compound, symmetry, case, method, E(ε) − E(0) [meV per atom], longitudinal stress in uniaxial tension (+) or compression (−) [GPa]
CuMn3, Pmmn, -2.25% uniaxial strain along [001], MACE-MPA-0 (machine-learned potential), 2.975, -3.205